ωB97M-V//ωB97X-D3(BJ) predicts that gaseous P(OH)3 (name: trihydroxyphosphine) has a proportion of P 3p character in the extra electron's orbital at the fragmented anion geometry of 68 %, a proportion of O 2p character in the extra electron's orbital at the fragmented anion geometry of 26 %, an excess-electron orbital weight outside the occupied shells of the isolated atoms (dissociated anion) of 6 % and an RMS radius of the excess-electron orbital in the fragmented anion of 1.8 Å.